Calculated properties

Formula & System & Functional & Remark & Interlayer separation Δz between cation planes 1 and 2 (plane 1 at the positive polar surface) [angstrom] & Interlayer separation Δz between cation planes 2 and 3 (plane 1 at the positive polar surface) [angstrom] & Interlayer separation Δz between cation planes 3 and 4 (plane 1 at the positive polar surface) [angstrom] & Interlayer separation Δz between cation planes 4 and 5 (plane 1 at the positive polar surface) [angstrom] & Interlayer separation Δz between cation planes 5 and 6 (plane 1 at the positive polar surface) [angstrom] & Interlayer separation Δz between cation planes 6 and 7 (plane 1 at the positive polar surface) [angstrom] \\
\hline
substrate-free ZrO2 film with a thickness of 8 cation layers, cut parallel to the (101) plane of the polar Pca21 crystal & c as polar axis, N and F replacing O on the (+) and (−) surfaces respectively, 1 each per 37 Å² cell & r2SCAN+rVV10 & not checked against measurements & 1.333 & 1.999 & 1.787 & 1.859 & 1.796 & 1.938 \\